Simulation summary

| Compound | Space group | System | Functional | Remark | Quadrupolar coupling constant of ⁹¹Zr [MHz] |
|---|---|---|---|---|---|
| monoclinic ZrO2 | P21/c | Al on Zr's site next to Cl on O's site, charge -1, spin 1/2, on the O site with 3 Zr at a mean 2.09 Å, about C1 symmetry, nucleus: Zr with 6 O at 2.11 to 2.29 Å and 1 Cl at 2.52 Å, with the most spin | r2SCAN on HSE06 geometries | not checked against measurements | -20.9 |